Simulation summary

Compound	Space group	Case	Theory	Remark	Result
ordered Cd0.6Zn0.4Se	No. 44	-	r²SCAN	-	average volume per atom 26 Å³ per atom
Cu2MnCl4	No. 82	-	PBEsol	without LO-TO splitting	highest-frequency Γ mode without LO–TO splitting 301 cm⁻¹
Hf3SnS7Se	P3m1	-	rev-vdW-DF2	-	formation energy -1.4 eV/atom
KRuF6	No. 148	-	DD-r2SCANH	-	computed band gap 6.9 eV
C5H8Cl8V2O5	No. 14	at the lattice parameters of C5H8Cl8Nb2O5	DD-r2SCANH	-	computed band gap 3.2 eV
Al2SSeTe	No. 1	ordered P1 structure with 62% unlike-atom pairs	PET-OMat-S (machine-learned potential)	-	formation energy -0.7 eV/atom
Ga4N3P	No. 160	-	PBEsol	-	average volume per atom 13 Å³ per atom
C6H15Cl3CuN2O	No. 33	-	LDA	doubtful: the run may have ended in a false, metastable or unconverged electronic or spin state	net magnetization 0.0 μB per atom